Be₂B₂O₅ (P2₁), Cu interstitial (Cuᵢ) by r2SCAN, against HSE06's band edges → depth of the donor charge transition level from the CBM 2.85 eV, EA − EV 7.17 eV, trap depth of the deepest defect level, relative to the nearest band edge 2.85 eV
AgWS2I (P2/c), interstitial H by r2SCAN+rVV10, against HSE06's band edges → depth of the donor charge transition level from the CBM 1.08 eV, EA − EV 0.64 eV, trap depth of the deepest defect level, relative to the nearest band edge 0.64 eV, formation energy of H_i⁺ at the VBM 1.44 eV
chalcopyrite AgAlTe₂, H interstitial (Hᵢ) by r2SCAN, against HSE06's band edges → depth of the donor charge transition level from the CBM 1.19 eV, EA − EV 0.88 eV, trap depth of the deepest defect level, relative to the nearest band edge 0.88 eV, formation energy of H_i⁺ at the VBM 1.05 eV
Cs₂SiSe₃ (C2/m), H interstitial (Hᵢ) by r2SCAN+rVV10, against HSE06's band edges → depth of the donor charge transition level from the CBM 1.87 eV, EA − EV 1.28 eV, trap depth of the deepest defect level, relative to the nearest band edge 1.28 eV
SiS₂ (I4̄2d), B-on-Si substitution (B_Si) by r2SCAN, against HSE06's band edges → depth of the donor charge transition level from the CBM 3.14 eV
chalcopyrite AgAlS₂, P-on-S substitution (P_S) by r2SCAN+rVV10, against HSE06's band edges → depth of the donor charge transition level from the CBM 2.74 eV, EA − EV of the dopant 1.52 eV, trap depth of the deepest defect level, relative to the nearest band edge 1.52 eV
chalcopyrite BeSnAs₂ (I4̄2d), H interstitial (Hᵢ) by r2SCAN+rVV10, against HSE06's band edges → depth of the donor charge transition level from the CBM 0.46 eV, EA − EV 0.86 eV, trap depth of the deepest defect level, relative to the nearest band edge 0.46 eV, formation energy of H_i⁺ at the VBM 1.38 eV
Mg3ZnO4 (I4/mmm), interstitial F by r2SCAN, against HSE06's band edges → depth of the donor charge transition level from the CBM 2.38 eV, EA − EV 2.06 eV, trap depth of the deepest defect level, relative to the nearest band edge 2.06 eV
ZnAlPS (Pca2₁), Be-on-Al substitution (Be_Al) by r2SCAN, against HSE06's band edges → depth of the donor charge transition level from the CBM 3.08 eV, EA − EV 0.34 eV, trap depth of the deepest defect level, relative to the nearest band edge 0.34 eV
Be2GeSiAs4 (Pc), interstitial H by r2SCAN, against HSE06's band edges → depth of the donor charge transition level from the CBM 0.59 eV, EA − EV 0.48 eV, trap depth of the deepest defect level, relative to the nearest band edge 0.48 eV, formation energy of H_i⁺ at the VBM 1.56 eV
T2-MgAl₂C₂ (P3̄m1), B-on-C substitution (B_C) by r2SCAN+rVV10, against HSE06's band edges → depth of the donor charge transition level from the CBM 2.15 eV, EA − EV of the dopant 0.65 eV, trap depth of the deepest defect level, relative to the nearest band edge 0.65 eV
In₅Al₇S₁₈ (P1), Be-on-Al substitution (Be_Al) by r2SCAN, against HSE06's band edges → depth of the donor charge transition level from the CBM 2.47 eV, EA − EV 1.00 eV, trap depth of the deepest defect level, relative to the nearest band edge 1.00 eV, photon energy at the acceptor emission maximum 1.87 eV, defect capture barrier Eb (classical) 1.12 eV
Ba₂LaZr₃AsO₈ (P4/nmm), H interstitial (Hᵢ) by r2SCAN, against HSE06's band edges → depth of the donor charge transition level from the CBM 0.85 eV, EA − EV 1.11 eV, trap depth of the deepest defect level, relative to the nearest band edge 0.85 eV, formation energy of H_i⁺ at the VBM 0.28 eV
B₃S₄Br (P3₁21), Be-on-B substitution (Be_B) by r2SCAN+rVV10, against HSE06's band edges (remark: relaxed again to a volume 8% smaller than its try's) → depth of the donor charge transition level from the CBM 2.78 eV
CuZnAlTe3 (Cm), interstitial H by r2SCAN+rVV10, against HSE06's band edges → depth of the donor charge transition level from the CBM 1.42 eV, EA − EV 0.37 eV, trap depth of the deepest defect level, relative to the nearest band edge 0.37 eV, formation energy of H_i⁺ at the VBM 1.29 eV
Ga2SbAsSe2 (P3m1), interstitial H by r2SCAN+rVV10, against HSE06's band edges → depth of the donor charge transition level from the CBM 0.91 eV, EA − EV 0.24 eV, trap depth of the deepest defect level, relative to the nearest band edge 0.24 eV, formation energy of H_i⁺ at the VBM 1.33 eV